Calculated properties

Within r2SCAN+rVV10, with independent particles, La4RuN5 (Immm, no. 71) (gap: HSE06, wavelength: 248, period: 100, width: 30, height: 150) is found to have a film refractive index at 248 nm of 2.56 and an extinction coefficient κ of the film at a wavelength of 248 nm of 1.20.
Within r2SCAN with the gap of HSE06, with independent particles, Bi4O4TeCl2 (I4/mmm, no. 139) (gap: HSE06, wavelength: 248, period: 100, width: 30, height: 150) is found to have a film refractive index at 248 nm of 2.52 and an extinction coefficient κ of the film at a wavelength of 248 nm of 1.99.